{"compound": "Zr2Zn", "space_group": "I4/mmm", "method": "rev-vdW-DF2", "remark": "has imaginary modes", "shortest Zn-Zn distance [Å]": 3.281, "shortest Zn-Zr distance [Å]": 2.910, "shortest Zr-Zr distance [Å]": 3.129}